- NbMn<sub>2</sub> Laves phase: SCAN near-Fermi-level density of states (DOS, window half-width ≈ 0.4 eV) 1.380 states/eV per atom
- Hf1 S6 V1 Zr1 [R3], neutral zirconium vacancy (Vac<sub>Zr</sub>), 36-atom host supercell: vdW-DF-C09 near-Fermi-level density of states (DOS, window half-width ≈ 0.4 eV) 0.235 states/eV per atom, total spin moment per cell 0.000 μB, maximum site-projected spin moment 0.000 μB
- In1 Sc2 Se1 [R-3m], germanium on the indium site (Ge<sub>In</sub>), site fraction 1/7: DFT-r2SCAN near-Fermi-level density of states (DOS, window half-width ≈ 0.4 eV) 0.434 states/eV per atom
- Nb3 V8 Zr1 [P3m1], iron on the vanadium site (Fe<sub>V</sub>) (site 2 of 4), site fraction 1/24: HISS near-Fermi-level density of states (DOS, window half-width ≈ 0.4 eV) 0.682 states/eV per atom
- Np2NSb [R-3m], C substituting for N, 14.3% C: DFT-r2SCAN near-Fermi-level density of states (DOS, window half-width ≈ 0.4 eV) 1.152 states/eV per atom, spin polarization around the Fermi energy 53.15 %, total spin moment per cell 51.45 μB, maximum site-projected spin moment 3.583 μB
- Al2 Cu1 Rh3 [P4/mmm]: BEEF-vdW near-Fermi-level density of states (DOS, window half-width ≈ 0.4 eV) 0.576 states/eV per atom
- Co2NiCuAl4 [Pmm2], Pd substituting for Co (site 2 of 2), 1 in 8: r²SCAN+SOC near-Fermi-level density of states (DOS, window half-width ≈ 0.4 eV) 0.388 states/eV per atom
- Al1 As4 In6 P3 [Cm]: DFT-PBEsol near-Fermi-level density of states (DOS, window half-width ≈ 0.4 eV) 0.445 states/eV per atom
- Al8 C3 N4 [R-3m], tin on the aluminum site (Sn<sub>Al</sub>) (next to 1 C and 3 N), site fraction 1/24: DFT-r2SCAN near-Fermi-level density of states (DOS, window half-width ≈ 0.4 eV) 0.041 states/eV per atom
- Mg3AuN [Pm-3m], neutral N vacancy, 40-atom cell: DFT-r2SCAN (remark: doubtful) near-Fermi-level density of states (DOS, window half-width ≈ 0.4 eV) 0.302 states/eV per atom
- Mg1 Rh3 Y2 [P-3m1]: vdW-DF2 near-Fermi-level density of states (DOS, window half-width ≈ 0.4 eV) 0.358 states/eV per atom
- AuSn3Sb [P21/c]: DFT-r2SCAN near-Fermi-level density of states (DOS, window half-width ≈ 0.4 eV) 0.403 states/eV per atom
- Hf5Zr3C8 [P3m1]: DFT-HSE06 near-Fermi-level density of states (DOS, window half-width ≈ 0.4 eV) 0.157 states/eV per atom
- Ba2 O5 V2 [P4/mmm]: DFT-r2SCAN near-Fermi-level density of states (DOS, window half-width ≈ 0.4 eV) 0.537 states/eV per atom
- Ag1 Cu2 Mn1 Se4 [I-42m]: SOGGA11 near-Fermi-level density of states (DOS, window half-width ≈ 0.4 eV) 0.690 states/eV per atom, spin polarization around the Fermi energy 28.11 %, maximum site-projected spin moment 3.134 μB
- Pt [I4/mmm], Y substituting for Pt, 1 in 36: DFT-r2SCAN near-Fermi-level density of states (DOS, window half-width ≈ 0.4 eV) 1.333 states/eV per atom